DFT results

At the r²SCAN+rVV10 level, the zinc-blende BeTe(110)/tetragonal CuGaS2(101) interface shows a work of separation W_sep of 0.655 J m⁻², a minimum distance across the interface d_min of 2.06 Å and an interfacial dipole energy of -0.0341 eV.
According to r²SCAN+rVV10 with HSE06 band edges, I4/mmm NbGa3(001) on Fm-3m Be2C(111) (remark: this method failed a lab check: a barrier's change between two metals on one substrate) has a Schottky barrier Φn of 1.17 eV and a Schottky barrier Φp of 0.734 eV.
According to DFT-r2SCAN, a film of Nb3Ta on a-Al2O3 (remark: a learned potential made the glass; this method failed a lab check: effective work function on HfO₂) has an effective work function of 3.98 eV.
At the r²SCAN+rVV10 with HSE06 band edges level, a film of fcc Ni(111) on hexagonal WS2(0001) (remark: this method failed a lab check: a barrier's change between two metals on one substrate) shows a Schottky barrier Φn of 0.759 eV and a Schottky barrier Φp of 0.745 eV.